Sc2LiCuO4 (space group R-3m), 1 + 1 superlattice / SevenNet-0 (machine-learned potential) / formation energy per atom -2.6 eV per atom
TiMo2Pt (space group F-43m) / DFT-PBEsol / formation energy per atom -0.2 eV per atom
BaPd2Au4 (space group I4/mmm) / DFT (r2SCAN) / formation energy per atom -0.4 eV per atom
V2Rh3 (space group Immm) / vdW-DF-cx (remark: doubtful: it includes the strain energy of another functional's geometry) / formation energy per atom -0.3 eV per atom
Tl2Ga2Se3Te (space group R3m) / HSE06+D3(BJ) / formation energy per atom -0.3 eV per atom
SnGe3Si6 (space group I-4m2) / DFT-PBEsol / formation energy per atom 0.1 eV per atom
RbK3O2 (space group P-4m2) / DFT-PBEsol / formation energy per atom -1.1 eV per atom
WSe2 (space group P42/mnm) / AM05 (remark: doubtful: it includes the strain energy of another functional's geometry) / formation energy per atom -0.1 eV per atom [expt.: WSe2 (P63/mmc): formation enthalpy -185.5 kJ/mol (powder, 298.15 K, fluorine combustion calorimetry)]
ReTiMoS6 (space group P3m1) / DFT (LDA) (remark: doubtful: it includes the strain energy of another functional's geometry) / formation energy per atom -1.0 eV per atom
NiIn2 (space group P4/mmm) / DFT-PBEsol / formation energy per atom -0.1 eV per atom
Sb3AsN4O4 (space group P1) / DFT-PBEsol / formation energy per atom -0.1 eV per atom
Hg5S4Te (space group R3m) / MACE-MPA-0+D3(BJ) (machine-learned potential) / formation energy per atom -0.2 eV per atom
HfZr3Ag8 (space group Immm) / rVV10 (remark: doubtful: it includes the strain energy of another functional's geometry) / formation energy per atom 0.0 eV per atom
Y3Au3Ag3AlGa2 (space group Imm2) / DFT (r2SCAN) / formation energy per atom -0.5 eV per atom
TaRu2RhAl2 (space group P4mm) / DFT (r2SCAN) / formation energy per atom -0.8 eV per atom
AgYTe2 (space group R3m) / HSE06+D3(BJ) / formation energy per atom -0.8 eV per atom